Computed values

At the DFT (PBEsol) level, cubic V3Ni (space group Pm-3n) shows a volume of 12 Å³ per atom.